At the MACE-MPA-0 (machine-learned potential) level, neutral H at an interstitial site in MgSc$_{3}$Se$_{8}$Y$_{3}$ (space group R$\bar{3}$m, rhombohedral) (30 atoms per supercell, pure elements as reference) shows a formation energy of 0.10 eV.
According to r2SCAN+D4, haydeeite (Cl$_{2}$Cu$_{3}$H$_{6}$MgO$_{6}$) has a largest spin moment on one atom of 0.704 μB.
At the DFT (PBEsol) level, AgCu$_{9}$ (space group P4/m, tetragonal) shows a volume of 11.9 Å³/atom.
At the r2SCAN+D3(BJ) level, Pb substituting for Bi (site 1 of 4) in BiBr (space group P-1) (1 in 16) shows a substitution energy of -0.13 eV.
At the DFT (r2SCAN) level, the (100) surface of ZrTa2N (space group P4/nmm) (9.9 Å film) shows a density of states within about 0.2 eV of the Fermi level of 0.658 states/eV per atom.
According to DFT (r2SCAN), AlCu$_{4}$Ga$_{3}$Zn$_{2}$ (space group Pmm2, orthorhombic) has a volume of 14.4 Å³/atom.
At the r2SCAN+rVV10 level, BrHPbSe (space group C2/m, monoclinic) shows a lattice constant a of 11.54 Å, a lattice constant b of 4.338 Å and a lattice constant c of 9.094 Å.
At the GAM level, orthorhombic P$_{2}$W (100) (9.5 Å slab) (remark: doubtful: it includes the strain energy of another functional's geometry) shows a surface energy of 2.29 J/m2.
At the SevenNet-l3i5 (machine-learned potential) level, the (101) surface of Ca3Mg4 (space group I4/mmm) (7.4 Å film) shows a surface energy of 0.42 J/m2.
At the DFT (PBEsol) level, a neutral F interstitial in NaLaHf2O6 (space group Imm2) (30-atom cell, from the pure elements) shows a formation energy of -0.70 eV.
At the r2SCAN+SOC level, Ir$_{3}$V (10$\bar{1}$0) (space group P6$_{3}$/mmc, hexagonal) (9.4 Å slab) shows a work function of 5.21 eV.
According to PBEsol0, Ca4Ag4Bi3Sb (space group Pm) has a volume of 25.3 Å³/atom.